{"formula": "low-density a-InGaZnO₄ (ρ = 5.24 g/cm³)", "case": "O atom (bonded to 2 Ga and 1 Zn; 2.78 Å from the defect) at interstitial H (charge -1; as H on metal; nearest metals Zn at 1.7 Å, Zn at 1.8 Å, Ga at 3.3 Å, In at 3.5 Å and In at 3.6 Å)", "xc": "DFT-r2SCAN", "remark": "such values missed their lab check; a learned potential made the glass; usually not the lowest form at this charge; includes a lasting rearrangement of the glass", "quadrupole coupling C_Q of ¹⁷O [MHz]": 5.04, "field-gradient asymmetry η": 0.59}